DFT results

formula  symmetry  theory  shear modulus G [GPa]  Young modulus [GPa]
HfNb3O6  R-3  DFT-r2SCAN  69  181
Sc3Ta2Pb2B8  P-6m2  DFT-r2SCAN  109  260
Tl2Si2O7  C2/m  r²SCAN+rVV10  45  123
La2Ni2O5  C2/c  r²SCAN+U  41  111
lutetium sulfide  C2/m  r²SCAN+D4  21  53
BaCa9Ir20  R-3m  DFT-r2SCAN  70  184
Sr3Ru4O16  P-4  DFT-r2SCAN  19  48
Sc4Co7Ge  P-3m1  DFT-r2SCAN  23  66